Calculated properties

When IrCo4Si10 (I4/mmm) is calculated with GFN1-xTB (tight binding) (remark: without LO-TO splitting), the highest-frequency Γ mode without LO–TO splitting is 393 cm^-1. When Ga3AlSb4 (R3m) (+2.25% shear strain between [0001] and [1-100]) is calculated with DFT-PBE, the strain energy is 1.209 meV/atom and the shearing stress (τ) is 0.576 GPa. We ran revTPSS on the Ag-Cu-Sn compound Ag11CuSn4 (Pmm2, orthorhombic) (+2.4% (001) biaxial strain, out-of-plane dimension fixed) (remark: doubtful: the k-mesh, or the interpolation on it, may be too coarse) and found that its N(E) within ~0.4 eV of EF is 0.262 states/eV per atom. We ran vdW-DF-C09 on ordered NbS1.5Se0.5 (P3m1, trigonal) and found that its N(E) within ~0.2 eV of EF is 0.900 states/eV per atom.